{"compound": "dissociation of adsorbed (CH3)3CNH2 into CH3C(CH2)(CH3)NH2* and H* on Rh(111) bearing 1.3 hexafluoroacetylacetonate per nm²", "system": "1.57 nm² cell, hfac: hexafluoroacetylacetonate", "method": "harmonic transition-state theory on RPBE//rev-vdW-DF2", "remark": "may be too fast, as any rise to the separated fragments isn't counted", "log₁₀ of the forward rate constant kf (s⁻¹) at 200 °C": 6.7, "log₁₀ of the forward rate constant kf (s⁻¹) at 300 °C": 7.8, "log₁₀ of the forward rate constant kf (s⁻¹) at 400 °C": 8.7}
{"compound": "reaction Al(Me-amd)(C2H5)* → Al(Me-amd)* + C2H5* on Al-terminated Ni2Al3(10-11)", "system": "Me-amd: N,N'-dimethylacetamidinate", "method": "harmonic transition-state theory on r2SCAN+rVV10//rev-vdW-DF2", "remark": "the same calculation in rev-vdW-DF2 missed its lab check on barriers; the barrier may be far too high, as the top wasn't joined to the reactant; no saddle, as the path falls straight to the products", "log₁₀ of the forward rate constant kf (s⁻¹) at 200 °C": -0.7, "log₁₀ of the forward rate constant kf (s⁻¹) at 300 °C": 2.1, "log₁₀ of the forward rate constant kf (s⁻¹) at 400 °C": 4.0, "log10 of the reverse rate constant in s⁻¹ at 300 °C, per site at unit coverages": 3.5}
{"compound": "Si2H6* → 2 SiH3* on F-precovered, Si-terminated TaSi2(10-12) (15.7 F nm⁻²)", "system": "1.53 nm² cell", "method": "harmonic transition-state theory on r2SCAN+rVV10//rev-vdW-DF2", "remark": "the same calculation in rev-vdW-DF2 missed its lab check on clean surfaces' barriers; the surface itself rearranges; the layer rearranges into a lower form than its reference; it may split as it lands; the layer has a lower arrangement that the search missed; the barrier may be too high, as the path starts above the reactants' lowest state; counts from the reactant's rearranged layer; the top may be too high, as its layer is in a higher form than the reactant's; the search may have missed a lower arrangement of the layer; may include a further rebuilding of the surface; a lower path, on which other bonds change too, may exist", "log₁₀ of the forward rate constant kf (s⁻¹) at 200 °C": -7.2, "log₁₀ of the forward rate constant kf (s⁻¹) at 300 °C": -3.9, "log₁₀ of the forward rate constant kf (s⁻¹) at 400 °C": -1.5}
{"compound": "AlH(CH3)2Cl* + Cu* → Al(CH3)2Cl* + CuH* step on Al/Cu-terminated η2-phase CuAl(001) in the b < c < a axis setting", "method": "harmonic transition-state theory on rev-vdW-DF2", "remark": "this method missed its lab check on barriers; the saddle is only one stage's, and another may be higher; DFT didn't follow the whole path", "base-10 logarithm of the per-site forward rate constant in s⁻¹ at 200 °C and unit coverages": 7.3, "base-10 logarithm of the per-site forward rate constant in s⁻¹ at 300 °C and unit coverages": 8.2, "base-10 logarithm of the per-site forward rate constant in s⁻¹ at 400 °C and unit coverages": 8.8, "log10 of the reverse rate constant in s⁻¹ at 300 °C, per site at unit coverages": 4.8}